Calculated properties

## dried amorphous SiO₂ substrate with exposed, strained silicon sites and 1.4 × 10¹⁴ free OH groups per cm², surface Si atom (bonded to 4 O, and to N of the adsorbate; 1.4 Å below the adsorbate-free surface's top heavy atom) beside intact adsorbed Zr(NEtMe)4, coverage 0.69 per nm²
r2SCAN on r2SCAN+rVV10 geometries results
remark: one small patch, and a learned potential made the glass; the surface is metastable, as it has a lower form; at best metastable, as a reacted form is lower
ground-state QTAIM charge of Si: 3.20 e
Si Bader charge (core-hole state, incl. hole charge): 3.23 e

## bare β-Si3N4(0001), surface Si atom (bonded to 3 N and H; 0.4 Å below the adsorbate-free surface's top heavy atom) beside reacted SiHMe3 (split into C2H7Si (on N and Si) and CH3 (on Si)), coverage 0.67 per nm²
r2SCAN on r2SCAN+rVV10 geometries results
remark: the surface is metastable, as it has a lower form; other products may be lower
ground-state QTAIM charge of Si: 2.96 e
Si Bader charge (core-hole state, incl. hole charge): 2.74 e